Computed values

compound	system	functional	remark	result
hydroxylated hexagonal La<sub>2</sub>O<sub>3</sub>(0001) with a surface OH concentration of 10.0 × 10¹⁴ cm⁻²	N atom (in C8H20N2OTa; bonded to 2 C and Ta) of the adsorbed product of the step O-Ta(NtBu)(NEt2)2* + H2O → O-Ta(NtBu)(NEt2)(OH)* + HNEt2 (earlier: Ta(NtBu)(NEt2)3 binds at O-H and loses NEt2 as HNEt2), adsorbate coverage of 0.83 per nm²	HSE06 ΔSCF on r2SCAN+rVV10 geometries	its lab check passed, but had no case like this; one of several forms of this termination; the surface is metastable, as it has a lower form; the product may have lower forms; a little less sure, as it converged slowly	E<sub>B</sub>(N 1s) (adsorbate-free surface E<sub>vac</sub> = 0, calibrated to one experimental line) 401.42 eV
hydroxylated wurtzite ZnO(0001) surface with 5.6 OH per nm² in bridge sites	N atom (in C8H24N4Ta; bonded to 2 C and Ta; N-C 1.44 to 1.46 Å, N-Ta 2.10 Å; one of 2 alike) of the adsorbed product of the step O-H* + Ta(NMe2)5 → O-Ta(NMe2)4* + HNMe2, adsorbate coverage of 0.92 per nm²	HSE06 ΔSCF on r2SCAN+rVV10 geometries	its lab check passed, but had no case like this; the slab has an unscreened polarization field; the slab's own field lowers the top's lines by roughly 0.2 eV against the substrate's; the product may have lower forms	E<sub>B</sub>(N 1s) (adsorbate-free surface E<sub>vac</sub> = 0, calibrated to one experimental line) 400.25 eV
TiN(001)/a-SiO<sub>2</sub>/TiN(001) stack with 1.7 extra O atoms per nm²	N atom (bonded to 6 Ti at 2.05 to 2.20 Å; bonded to the added Ti; in the electrode's outer plane) at Ti on Si's site (2.1 Å into the amorphous SiO2 from the electrode's outer plane) in a stack	r2SCAN ΔSCF	atoms' shifts narrowly missed their lab check; one small model of the interface	N 1s BE (vs. E<sub>F</sub>, calibrated to one measured line) 397.38 eV; N 1s core-electron binding energy (CEBE) minus its mean inside the electrode without the defect 0.15 eV
bare Ge(100) p(2×2) surface with tilted dimers	N atom (in C2H6N; bonded to 2 C, and to Ge of the surface) of reacted Ta(NMe2)5 (split into C8H24N4Ta (on Ge) and C2H6N (on Ge)), adsorbate coverage of 0.78 per nm²	PBEsol ΔSCF on r2SCAN+rVV10 geometries	its lab check passed, but had no case like this; other products may be lower	E<sub>B</sub>(N 1s) (adsorbate-free surface E<sub>vac</sub> = 0, calibrated to one experimental line) 402.63 eV